interstitial B at the (113) twin boundary in C54 TiSi2, most stable site, one solute atom per 0.72 nm², with a the shortest axis and c the longest by r²SCAN → shortest B-Si distance from the solute 2.00 Å, shortest B-Ti distance from the solute 2.40 Å, Bader charge of the B solute -1.93 e, Voronoi volume of the B solute 10.5 Å³